1. bilayer of H-MoSeTe (Se-Mo-Te from the bottom) on H-MoSeTe (Te-Mo-Se from the bottom) in AbA AcA stacking, stacking listed bottom to top, anions in uppercase: DFT-LDA (remark: not checked against measurements) stacking energy relative to AbA BaB 81.59 meV per unit cell, interlayer distance between facing atomic planes 3.712 angstrom
2. bilayer of H-MoSTe (S-Mo-Te from the bottom) with its upper layer shifted 5/6 of the cell's long diagonal from AbA AcA stacking, sites lettered from the bottom, anions in capitals, AbA BaB is at 1/3: r2SCAN+rVV10 (remark: not checked against measurements; rough, as the gap is nearly or fully closed) stacking energy relative to AbA BaB 54.49 meV per unit cell, interlayer distance between facing atomic planes 3.674 angstrom, potential step (top vacuum minus bottom vacuum) 2607.7 mV